Simulation summary

Crystal; Symmetry; System; Functional; Remark; Result
SnGeSi₁₄; #111; +1.5% [001] uniaxial strain; HSE06@PBE; -; calculated smallest valence-to-conduction band gap at the same k-point 0.823 eV
SrSnSe₃; #186; -; DFT (r2SCAN); -; "calculated density 4.942 g/cc; average nearest-neighbor distance ⟨d_NN⟩ 2.769 Å; cell parameter a 7.182 Å; c-axis lattice parameter 6.668 Å; ⟨d⟩ from the Se site to its 2 NNs 2.689 Å"
Al₄PAs₃; #215; -; DFT (r2SCAN); without LO-TO splitting; highest phonon wavenumber at q = 0 (without LO–TO splitting) 401 cm⁻¹
PbPdS₂; #74; under an applied pressure of 4 GPa; DFT (r2SCAN); -; "largest Pd–ligand distance in the first coordination shell 2.322 Å; ΔV/V -7.884 %"